r²SCAN predicts that Nb$_{4}$Se$_{3}$S$_{3}$ (Pm) ((1,1) superlattice) has a mean distance from Se to its 3 nearest neighbours of 2.603 Å.

PBEsol predicts that monoclinic GaIn<sub>3</sub>S<sub>2</sub>SeTe (No. 6) (3 + 3 superlattice) has a mean distance from Se to its 3 nearest neighbours of 2.634 Å and a mean distance from Te to its 3 nearest neighbours of 2.760 Å.

r²SCAN+rVV10 gives PtMnSe$_{2}$S$_{2}$ (P2$_{1}$/m) ((2,2) superlattice) a mean distance from Se to its 3 nearest neighbours of 2.490 Å and a mean distance from S to its 3 nearest neighbours of 2.390 Å.